CuGe3N4 [Aea2, orthorhombic] was studied in r2SCAN+rVV10, where its cell volume per atom equals 11.8 Å³/atom.